First-principles data

We ran GGA-PBEsol on tetragonal (P42/nmc) ZrO2 with Fe on 18.8% of the cation sites and compensating vacancies on 4.69% of the O sites (stress-free, one quasi-random Zr26Fe6O61 cell) (remark: the same calculation in r2SCAN+rVV10 missed its lab check; the tetragonal cell is distorted, and is tetragonal only on average) and found that its average clamped static dielectric constant is 39.8, its lowest eigenvalue of the clamped static dielectric tensor is 26.9, its intermediate principal clamped static permittivity ε^S is 36.9 and its largest principal static dielectric constant at fixed strain is 55.6.
When an isolated pair of neutral Li and Cd atoms (lowest electronic state found, classical scattering by the repulsive part of the potential, by centre-of-mass energy) is calculated with scalar-relativistic LDA (remark: not checked against measurements), the MTCS at 100 eV is 2.09 Å², the MTCS at 300 eV is 1.08 Å², the MTCS at 1000 eV is 0.463 Å² and the MTCS at 3000 eV is 0.186 Å².
When a Wulff-shaped particle of tetragonal (P42/nmc) Hf0.5Zr0.5O2 (bare, from bulk and surface energies alone) is calculated with one-shot HSE06 on r2SCAN+rVV10 orbitals and geometries (remark: the same calculation in r2SCAN+rVV10 missed its lab check; rough under about 2 nm), the equivalent sphere diameter below which it is more stable than the monoclinic (P21/c) phase (at that phase's density) is 0.82 nm.
We ran r2SCAN+rVV10 on an N atom (bonded to 2 C) of gaseous pyridine (in the isolated-molecule limit) and found that its bonded N–C distance is 1.33 Å.
We ran r2SCAN+rVV10 on the reaction Si-N + H2O → Si-OH + H-N of one molecule with one Si-N bond in Si<sub>28</sub>B<sub>24</sub>N<sub>54</sub>C<sub>8</sub>H<sub>10</sub> model of amorphous SiBCN with 8 at.% hydrogen (for cleavage of one typical 1.72 Å bond between the attacked Si center with 3 N and 1 C ligands and a leaving N shared by 1 B and 2 Si at 108 and 117 degrees to that bond) (remark: the glass is a bond-switching model; other bonds change too; this glass's gap and easiest reactions may be those of defects; the attacked bond doesn't fully break) and found that its change in zero-point energy from the isolated gas molecule and empty glass to the transition state is 0.02 eV and its ZPVE contribution to the reaction energy ΔE<sub>r</sub> (w.r.t. the gas-phase reactant and guest-free glass) is 0.16 eV.
We ran ωB97M-V//ωB97X-D3(BJ) on the gas-phase dissociative ionization e⁻ + SiMeF2 → SiMeF + F⁺ + 2 e⁻ (remark: not checked against measurements) and found that its reaction threshold energy from thermochemistry at 0 K is 22.45 eV.
When As on Se's site in Ge4Se3S (space group P-1) (an ordered alloy, on the 2i site with 3 Ge neighbours at a mean 2.57 Å) is calculated with r2SCAN+rVV10 with HSE06 band edges (remark: may be too deep; only probably shallow; this method missed its lab check), the (0/-1) thermodynamic transition level above the valence band edge is 0.06 eV and the (0/-1) thermodynamic transition level below the conduction band edge is 1.40 eV.
We ran ωB97M-V//ωB97X-D3(BJ) on gaseous 1,3-C4F6 (name: hexafluoro-1,3-butadiene) and found that its C-centred 2p character of the orbital holding the additional electron in the structurally relaxed anion is 71 %, its F-centred 2p character of the orbital holding the additional electron in the structurally relaxed anion is 16 %, its C-centred 2s character of the orbital holding the additional electron in the structurally relaxed anion is 8 % and its rms radius of the added electron's orbital at the anion equilibrium geometry is 2.2 Å.
We ran HSE06 ΔSCF on r2SCAN+rVV10 geometries on a C atom (bonded to 3 H and O; one of 4 alike) of intact adsorbed Hf(OMe)4 on hydroxylated m-HfO<sub>2</sub>(-111) with terminal and bridging OH coverages of 2.3 and 2.3 nm⁻² (surface concentration Γ = 0.76 nm⁻²) (remark: its lab check passed, but had no case like this; a bond of the surface opens) and found that its C 1s core ionization energy (relative to the vacuum level of the surface with no adsorbate, calibrated using one experimental peak) is 291.19 eV.
When AlN (wurtzite), Zn content 25% and V content 12.5% of cation sites (no applied stress, one quasirandom Al<sub>30</sub>Zn<sub>12</sub>V<sub>6</sub>N<sub>48</sub> supercell, lowest-energy route found for polarity inversion of 48 f.u., path unconstrained) is calculated with HSE06 on r2SCAN+rVV10 geometries (remark: not checked against measurements), the ferroelectric switching barrier is 64.8 meV per formula unit.
When one CH4 molecule in hydrogenated amorphous silicon carbon nitride (SiCN:H) with 39 at.% H (model composition Si<sub>36</sub>N<sub>22</sub>C<sub>28</sub>H<sub>54</sub>) (static, min.-energy site, 1 cell, d(center–nearest atom) = 2.66 Å in pristine glass, min. contact d(H···H) = 2.36 Å) is calculated with r2SCAN+rVV10 (remark: the glass is a bond-switching model), the 7th highest harmonic frequency from the guest-only partial Hessian is 1310 cm^-1, the 8th highest harmonic frequency from the guest-only partial Hessian is 1310 cm^-1, the 9th highest harmonic frequency from the guest-only partial Hessian is 1310 cm^-1, the 10th highest harmonic frequency from the guest-only partial Hessian is 200 cm^-1, the 11th highest harmonic frequency from the guest-only partial Hessian is 160 cm^-1 and the 12th highest harmonic frequency from the guest-only partial Hessian is 130 cm^-1.
We ran ωB97X-D3(BJ) on the transition state of the gas-phase reaction WF6 + SiF(OH)(OSiH3)2 → W(OSiF(OSiH3)2)F5 + HF (singlet path; second reactant: a molecular model of a silanol beside a fluoride; surface modeled: silica) and found that its length of the forming H–F bond is 1.08 Å and its Mayer bond order of the incipient H···F bond is 0.59.
When the etch step (*Ge)(*Si)(*SiH)SiH + HCl(g) → (*Si)(*SiH)SiHCl + *GeH (HCl breaking the Si-Ge back bond; Ge in place of one of the site's Si neighbours) on Si(100) 2×1 with both atoms of every dimer bearing one H (in-plane supercell area: 1.18 nm2) is calculated with RPBE//r2SCAN+rVV10 (remark: r2SCAN+rVV10 missed its lab check on barriers; a lower path may exist), the E(TS) − E(adsorbed state) is 1.59 eV, the E<sub>TS</sub> relative to the separated reactants is 1.73 eV, the reverse reaction barrier is 1.37 eV and the maximum energy climb along the reaction path, from any state to a later one is 1.73 eV.
We ran r2SCAN+rVV10 on a single Mn atom on free-standing graphene with a three-atom vacancy (remark: this method missed its lab check) and found that its E<sub>bind</sub> at the most favourable binding site, free-atom reference, positive when bound is 5.80 eV, its energy at the most stable site relative to bulk Mn is -2.35 eV and its energy of the most strongly bound site measured from the adatom state on the pristine sheet is -5.39 eV.
We ran HSE06 ΔSCF on r2SCAN geometries on a Zn atom (neighbours O at 1.92, 1.98 and 2.02 Å; H at 1.60 Å; nearest metal In at 2.85 Å; 1.6 Å from the defect) at interstitial H (charge -1; as H on metal; nearest metals Zn at 1.6 Å, In at 2.3 Å, In at 2.5 Å, Zn at 2.8 Å and In at 3.1 Å) in amorphous indium-zinc oxide (1:2 In:Zn) (remark: not checked against measurements; a learned potential made the glass; the structure isn't a minimum in HSE06; usually not the lowest form at this charge; includes a lasting rearrangement of the glass; without the cell's charged background, about 0.2 eV higher per unit of positive charge) and found that its Zn 2p binding energy relative to the average for zinc in the defect-free film is 0.25 eV.
When the (Ge)(O)(Si)Si• center plus H near the interface between HfO<sub>2</sub>/SiO<sub>2</sub> and Si<sub>0.75</sub>Ge<sub>0.25</sub>(001) epitaxially strained to Si (0.6 Å below interface 1 on the Si<sub>0.75</sub>Ge<sub>0.25</sub> side, top SiO<sub>2</sub>/Si<sub>0.75</sub>Ge<sub>0.25</sub>(001) interface) is calculated with r2SCAN meta-GGA (remark: one site in one model; a lower structure may be missing; the same calculation in HSE06 missed its lab check), the ΔE(passivation) with H<sub>2</sub> molecules as the source or sink of atoms, for ε<sub>F</sub> at midgap in Si<sub>0.75</sub>Ge<sub>0.25</sub> (negative values exothermic) is -1.21 eV.
We ran r2SCAN on r2SCAN+rVV10 geometries on a surface Ru atom (bonded to O and 9 Ru, and to Cl of the adsorbate; 1.1 Å below the adsorbate-free surface's top heavy atom) beside reacted SiMe3Cl (split into C3H9Si (on O) and Cl (on Ru)) on (0001) face of ruthenium with 25% of its hcp hollows filled by oxygen in a 2×2 superstructure (surface concentration Γ = 0.99 nm⁻²) (remark: other products may be lower) and found that its ground-state q<sub>Bader</sub>(Ru) is 0.31 e and its q<sub>Bader</sub>(Ru) with the core hole (hole charge included) is -0.01 e.
We ran scalar-relativistic ωB97M-V on the Pd + Bi system (two neutral atoms in free space) (lowest-lying state found, measured from the free-atom dissociation limit) (remark: not checked against measurements; lacks spin-orbit coupling, which matters here) and found that its interaction energy at a separation of 1.2 Å is 138.7 eV, its interaction energy at a separation of 1.3 Å is 90.01 eV, its interaction energy at a separation of 1.4 Å is 57.76 eV, its interaction energy at a separation of 1.5 Å is 36.81 eV, its interaction energy at a separation of 1.6 Å is 23.17 eV and its interaction energy at a separation of 1.8 Å is 8.396 eV.
We ran r2SCAN+rVV10 on initially bare Ag(111), after adsorbing 20.8 Cl per nm² (0.86 nm² cell) (remark: a rebuilt layer, which a real surface needn't reach) and found that its N<sub>broken</sub> (back bonds, per cell) is 77.
When gaseous MgH(OMe) (name: hydrido(methoxo)magnesium) is calculated with ωB97X-D3(BJ), the Hirshfeld charge of the magnesium atom is 0.65 e, the partial charge (Hirshfeld) of the lone H on central Mg is -0.24 e and the charge on the MeO ligand from Hirshfeld population analysis is -0.41 e.
We ran r2SCAN meta-GGA on a Zn atom (bonded to 5 O; 2.76 Å from the defect) at interstitial H (charge -1; as a hydroxyl; nearest metals Zn at 2.6 Å, Ga at 2.7 Å, In at 2.7 Å, Zn at 2.8 Å and Ga at 2.8 Å) in non-crystalline InGaZnO<sub>4</sub> (remark: such values missed their lab check; a learned potential made the glass; metals trap two of the electrons, and in HSE06 such forms are almost never as stable as charge +1; the sign means little, as η is near 1) and found that its ⁶⁷Zn C_Q is -14.5 MHz and its η<sub>Q</sub> is 0.98.
When the B self-interstitial in cubic boron nitride (charge +2, spin 1/2, about C3v symmetry, nucleus: B with 4 N at 1.53 to 1.60 Å, 2.33 Å from the atom with the most spin, mean of 3 alike) is calculated with HSE06 hybrid DFT (remark: this charge is never the stable one; in a test radical the isotropic part was over 25% off the all-electron value), the ¹¹B isotropic HFCC is 21.9 MHz and the A<sub>dip</sub>(¹¹B) (A∥ = A<sub>iso</sub> + 2A_dip) is 2.53 MHz.
We ran r2SCAN-D4//ωB97X-D3(BJ) on the gas-phase dissociative electron attachment e⁻ + InMe2(OtBu) → InMe(OtBu) + CH3⁻ (remark: not checked against measurements) and found that its reaction threshold energy from thermochemistry at 0 K is 2.43 eV.
When e + TaHF<sub>4</sub> → F + TaHF<sub>3</sub>+ + 2e (dissociative ionization, gas phase) is calculated with B2GP-PLYP-D3(BJ)//ωB97X-D3(BJ) (remark: not checked against measurements), the reaction threshold energy from thermochemistry at 0 K is 13.70 eV.
When Pca2₁ Hf<sub>0.5</sub>Zr<sub>0.5</sub>O<sub>2</sub> with 6.25% Eu on cation sites, compensated by vacancies on 1.56% of O sites (fully relaxed, single Hf<sub>15</sub>Zr<sub>15</sub>Eu<sub>2</sub>O<sub>63</sub> SQS) is calculated with GGA-PBEsol (remark: not checked against measurements), the Hill average of the bulk modulus, K<sub>H</sub> is 204 GPa and the shear modulus (Voigt–Reuss–Hill average) is 98 GPa.
We ran r2SCAN-D4//ωB97X-D3(BJ) on an intermediate of the gas-phase reaction Hf(CH3O)3Cp + Si(NH2)4 → Hf(CH3O)2(NH2)Cp + Si(NH2)3(OCH3) (singlet, with both the old and the new bonds; second reactant: a molecular model of an amino group; surface modeled: silicon nitride) (remark: not checked against measurements) and found that its relative enthalpy ΔH at 298 K (isolated reactants taken as zero) is -53.9 kJ/mol.
When Ruddlesden-Popper Sr<sub>2</sub>TiO<sub>4</sub> in which La occupies 1 of the Sr sites and Sc occupies 1 of the Ti sites in each 4-formula-unit cell (space group P1, fully optimized lattice, most stable atomic arrangement found) is calculated with r2SCAN+rVV10 (remark: not checked against measurements), the mean strontium–ligand distance is 2.664 Å, the length of the shortest bond to any strontium atom is 2.388 Å, the effective number of neighbours coordinating strontium is 8.4, the maximum Sr displacement from the ideal position is 0.07 Å, the mean lanthanum–ligand distance is 2.544 Å and the length of the shortest bond to any lanthanum atom is 2.407 Å.
We ran ωB97X-D3(BJ) on gaseous LiBr⁻ (doublet, anion of: lithium bromide) and found that its Hirshfeld charge of the lithium atom is -0.38 e, its Hirshfeld charge of the bromine atom is -0.62 e, its Hirshfeld N<sub>α</sub> − N<sub>β</sub> for the Li atom is 0.98 and its Hirshfeld N<sub>α</sub> − N<sub>β</sub> for the Br atom is 0.02.
When substitutional Au on the W site at the maximum of the generalized stacking fault energy (GSFE) curve for 1/2[1-11] slip on the (110) plane in tungsten (space group Im-3m, cubic) is calculated with r2SCAN meta-GGA, the QTAIM charge of Au in the site adjacent to the fault plane is -1.06 e, the distance between gold and its closest atom, for Au on the site nearest the fault plane is 2.774 Å, the Q<sub>Bader</sub>(Au), far from the fault is -1.07 e, the d<sub>NN</sub>(Au) far from the fault is 2.79 Å and the relaxation volume Ω<sub>rel</sub> in the bulk-like region distant from the fault is 1.5 Å3.
We ran r2SCAN ΔSCF on r2SCAN+rVV10 geometries on a C atom (in C4H13HfN2O; bonded to 3 H and N; C-N 1.45 Å) of the adsorbed product of the step O-Hf(C5H5)(NMe2)2* + H2O → O-Hf(NMe2)2(OH)* + CpH (earlier: HfCp(NMe2)3 binds at O-H and loses NMe2 as HNMe2) on low-cristobalite SiO<sub>2</sub> (101) facet terminated by single silanols at 4.9/nm² (surface concentration Γ = 0.61 nm⁻²) (remark: its lab check passed, but had no case like this; the product may have lower forms) and found that its C 1s core ionization energy (relative to the vacuum level of the surface with no adsorbate, calibrated using one experimental peak) is 291.53 eV.
When the reaction N-H* + Hf(NMe2)4 → N-Hf(NMe2)3* + HNMe2 (Hf(NMe2)4 = tetrakis(dimethylamido)hafnium) on amorphous Si<sub>3</sub>N<sub>4</sub> surface with 4.3 NH<sub>2</sub> nm⁻² and 4.3 NH nm⁻² (1.16 nm² supercell, gas pressure 10 Pa) is calculated with transition-state theory on rev-vdW-DF2//r2SCAN+rVV10 (remark: this method missed its lab check on sticking probabilities; crowded by its periodic images; its edge-sharing tetrahedra may be unusually reactive; one patch of a glass that a learned potential made; the adsorbed molecule has a nearly broken bond; the slab has a lower form), the activation energy of the reaction from the adsorbed state, from the local Arrhenius slope at 250 °C is 0.24 eV and the common logarithm of the forward reaction rate coefficient (per second, from the adsorbed state) at 250 °C is 10.7.
We ran ωB97M-V/SMD//B3LYP-D4 on the aqueous oxidation of the Si-H bond of Si(SiH3)2F-H (a cluster model of silicon) by H2O2 with HF (3 further explicit waters, etchant at 1 mol/L, its parts already together, one-step oxidation) (remark: this method missed its lab check) and found that its electronic part (gas phase) of the Gibbs activation barrier at 25 °C is 72.8 kJ/mol, its implicit solvation contribution to the free energy barrier at 25 °C is -17.2 kJ/mol, its ΔZPVE term in ΔG‡ (25 °C) is -1.3 kJ/mol, its thermal enthalpy term ΔH‡_therm of the Gibbs energy of activation at 25 °C is 1.6 kJ/mol and its -TΔS term in the Gibbs free energy barrier at 25 °C is 47.2 kJ/mol.